Within rev-vdW-DF2 with HSE06 band edges, a Ca atom occupying a Li lattice site in ferroelectric LiNbO3 in R3c (using elemental reference phases for the atomic chemical potentials) (remark: not checked against measurements) is found to have a formation energy with the Fermi level at midgap of -2.44 eV and an equilibrium charge state for a mid-gap Fermi level of 1 e.
Within r²SCAN+rVV10 on rescaled r²SCAN geometries, interstitial S in TaC in Fm-3m (kick-out geometry (lowest energy), S in the C site with the ejected C nearby, neighbours of S: 1 C, 6 Ta, host C moved off lattice positions, S source H2S, by-product H2) (remark: not checked against measurements; the small cell strains the interstitial, raising its energy) is found to have an energy of solution ΔE_sol (ZPE not included) of 7.06 eV and an E_sol incl. r2SCAN ZPE of 7.00 eV.
Within r²SCAN with half a core hole, an O atom (of a hydroxyl; neighbours Ga at 1.97 Å (which has 4 O), Ga at 1.97 Å (5 O); H at 0.983 Å; 0.98 Å from the defect) at interstitial H (charge +1; as a hydroxyl; nearest metals Ga at 2.4 Å, Ga at 2.4 Å, Ga at 2.7 Å, In at 3.1 Å and Ga at 3.1 Å) in amorphous In-Ga-Zn oxide (In:Ga:Zn = 1:4:1) (1 eV broadening, energy scale calibrated to ZnO's measured peak) (remark: such values missed their lab check; a learned potential made the glass) is found to have an O K-edge absorption onset at a cross section of 0.25 Mb of 534.08 eV, a center of mass of the O K-edge XAS spectrum between 528 and 548 eV of 540.32 eV, a location of the 1st of 2 maxima in the O K-edge absorption cross-section of 539.3 eV and an energy of the 2nd of 2 maxima in the oxygen K-edge X-ray absorption spectrum of 546.4 eV.
the reaction Ni(CH2CHCH)* → Ni* + CH2CHCH* on Ni-terminated δ-Ni2Si(100) (axes b < a < c) precovered with 8.6 SiCl per nm² (1.05 nm² cell) was studied in r²SCAN+rVV10//rev-vdW-DF2 (remark: the same calculation in rev-vdW-DF2 missed its lab check on clean surfaces' barriers; the layer rearranges into a lower form than its reference; the surface itself rearranges; the layer rearranges into a higher form than its reference, and a lower one may exist; the layer has a lower arrangement that the search missed; the barrier may be far too high, as the path may not begin at the reactant's lowest pose; the saddle has no imaginary mode on a rigid slab), where its reverse reaction barrier with respect to separately adsorbed products equals 0.75 eV.